Q: What does HSE06+D3 give for alpha-perfluoromethane [C2/c] (remark: doubtful: the pseudopotential, basis or grid may have caused an error)?
A: The calculated E_gap is 11.8 eV.

Task: estimate the r2SCAN meta-GGA result for Mg4WTe3O16 [C2].
Answer: calculated E_gap 3.0 eV